Computed values

CdHgS2 (Cm) by DFT-r2SCAN (remark: doubtful: it includes the strain energy of another functional's geometry) -> energy relative to the composition-weighted average of CdS and HgS in their P63mc forms 3.237 meV per atom
HgCd₂S₃ (#36) by DFT-r2SCAN -> energy relative to the composition-weighted average of CdS and HgS in their P63mc forms 2.648 meV per atom